DFT (r2SCAN) run on Sc3Sb2Te (C2/m), (100) surface, 14.5 Å film finished: E_surf = 0.52 J/m2
DFT (r2SCAN) run on (010) Ga2SSe2 surface (Cm), thickness t = 9.4 Å finished: E_surf = 0.38 J/m2